triclinic HfMo$_2$O$_{10}$Ti in #2 (under uniaxial strain of +2.4% in the [001] direction) was studied in r2SCAN (remark: doubtful), where its reciprocal of the direction-averaged inverse hole effective mass equals 6.961 m0.